Calculated properties

Crystal  Symmetry  Theory  Conduction-band effective mass [m0]
C12H17NOZn  P-1, triclinic  r2SCAN+rVV10  5.50
FrRbVS3  C2/m, monoclinic  r2SCAN+rVV10  4.10
BaAlSi4O3N5  Cmc21, orthorhombic  r²SCAN  0.66
CsAgTcBr6  P312, trigonal  r2SCAN+rVV10  6.60
zinc germanium nitride  P21/c, monoclinic  r²SCAN  0.21
Li2PdF6  P42/mnm, tetragonal  r²SCAN  2.80
CaSn(SO4)2  P-3m1  r²SCAN  1.70
CsNa3Pa4O12  Im-3, cubic  r²SCAN  6.40
CuNiF5  Immm  r2SCAN+U  7.90
NaAgSnBr6  P312  r2SCAN+rVV10  0.53
Na3SnSi3O9F  C2/m, monoclinic  r²SCAN  0.54
RbCuPS4  I4/mcm  r2SCAN+rVV10  2.40
CaHg3F8  Pm-3m, cubic  r²SCAN  0.43
BaMg3(CO3)4  R32, rhombohedral  r²SCAN  2.50
CsRbPdI4  Pmmm, orthorhombic  r2SCAN+rVV10  0.72
Rb3ScS3  C2/m, monoclinic  r2SCAN+rVV10  2.00